Zr₃Ti₃NbN₇ in Cm; HSE06; average DOS within approximately ±0.4 eV of the Fermi level: 0.304 states/eV per atom